Computed values

r2SCAN molecular dynamics run on Cl-modified TiN(100) (N → 3 Cl, 2.8 per nm²), initially bare, recoil ejection of TiCl from the surface, single trajectory, E_recoil = 10.74 eV, TiCl with its bridging ligands kicked collectively along the outward normal, 1 Ti–N + 3 Ti–Cl + 1 Cl–Ti bonds to the surface, Ti depth 0.48 Å below the top atom, cell area 0.71 nm², 0 K finished: attractive force drawing TiCl back to the surface after 89.75 fs = 2.12 eV/Å, attractive force drawing TiCl back to the surface after 110.06 fs = 1.72 eV/Å, attractive force drawing TiCl back to the surface after 132.97 fs = 1.06 eV/Å, attractive force drawing TiCl back to the surface after 159.8 fs = 0.57 eV/Å